PET-OMat-S (machine-learned potential) gives SrAg2Se2 (I4/mmm) a ΔE_f of -0.81 eV atom⁻¹.